First-principles data

Q: What does r2SCAN+rVV10 give for Y2Ni3(110) (Cmce, no. 64) (8.8 Å film)?
A: The density of states within about 0.2 eV of the Fermi energy is 0.786 states/eV per atom.

Q: What does PET-MAD-S 1.6 (machine-learned potential) give for Ru2ZnAl3(101) (P4/mmm, no. 123) (5.8 Å film)?
A: The γ_surf is 2.48 J/m^2.